First-principles data

CdSiN₂ (No. 160) | PBE+D3 | volume per atom 12.4 Å³/atom